Calculated properties

1. Ni7Pt3 (space group Pmm2), interstitial Zn: r2SCAN meta-GGA (remark: with one Ni atom pushed out of its site) voltage for one added Zn atom -1.12 V, volume that one added Zn atom takes up 20.2 Å³
2. Zr5N6 (space group C2/m), interstitial Zn: r2SCAN meta-GGA (remark: with one Zr atom pushed out of its site) voltage for one added Zn atom 0.06 V, volume that one added Zn atom takes up 1.2 Å³
3. VMoC (space group P3m1), interstitial Zn: r2SCAN meta-GGA (remark: with one C atom pushed out of its site) voltage for one added Zn atom -2.11 V, volume that one added Zn atom takes up 12.5 Å³
4. Co₇W (space group P-6m2), interstitial Zn (Znᵢ): r2SCAN meta-GGA (remark: with one Co atom pushed out of its site) voltage for one added Zn atom -1.47 V, volume that one added Zn atom takes up 26.4 Å³
5. ordered Mg₀.₅Cd₀.₅O (space group R-3m), interstitial Zn (Znᵢ): r2SCAN meta-GGA voltage for one added Zn atom -2.30 V, volume that one added Zn atom takes up 24.3 Å³, change of the cell's net moment with one Zn atom added 0.00 μB
6. NdPPd (space group P6₃/mmc), interstitial Zn (Znᵢ): r2SCAN meta-GGA (remark: 4f moments left out) voltage for one added Zn atom -0.96 V, volume that one added Zn atom takes up 17.4 Å³, change of the cell's net moment with one Zn atom added 0.00 μB
7. N₃OTi₈ (space group C2/m), interstitial Zn (Znᵢ): r2SCAN meta-GGA voltage for one added Zn atom -1.25 V, volume that one added Zn atom takes up 15.4 Å³, change of the cell's net moment with one Zn atom added 0.00 μB
8. SrPr4Sn15 (space group P4/mmm), interstitial Zn: r2SCAN meta-GGA (remark: 4f moments left out) voltage for one added Zn atom -0.10 V, volume that one added Zn atom takes up 32.2 Å³, change of the cell's net moment with one Zn atom added 0.00 μB
9. Mg₂C₃ (magnesium sesquicarbide) (space group C2/m), interstitial Zn (Znᵢ): r2SCAN meta-GGA voltage for one added Zn atom -2.46 V, volume that one added Zn atom takes up 27.8 Å³, change of the cell's net moment with one Zn atom added 0.00 μB
10. Nb₄O₆Sr (space group P4/mmm), interstitial Zn (Znᵢ): r2SCAN meta-GGA (remark: with one Nb atom pushed out of its site) voltage for one added Zn atom -1.91 V, volume that one added Zn atom takes up 7.7 Å³
11. body-centered tetragonal niobium dioxide (space group I4₁/a), interstitial Zn (Znᵢ): r2SCAN meta-GGA voltage for one added Zn atom -1.27 V, volume that one added Zn atom takes up 8.5 Å³, change of the cell's net moment with one Zn atom added 0.00 μB
12. Gd₂O₄Sr (space group Pnma), interstitial Zn (Znᵢ): r2SCAN meta-GGA voltage for one added Zn atom -2.35 V, volume that one added Zn atom takes up 25.7 Å³, change of the cell's net moment with one Zn atom added 0.00 μB
13. Mo5B3 (space group I4/mcm), interstitial Zn: r2SCAN meta-GGA (remark: with one B atom pushed out of its site) voltage for one added Zn atom -1.58 V, volume that one added Zn atom takes up 15.6 Å³
14. Fe₂Pt (space group I4₁/amd), interstitial Zn (Znᵢ): r2SCAN meta-GGA voltage for one added Zn atom -1.12 V, volume that one added Zn atom takes up 13.0 Å³, change of the cell's net moment with one Zn atom added -1.15 μB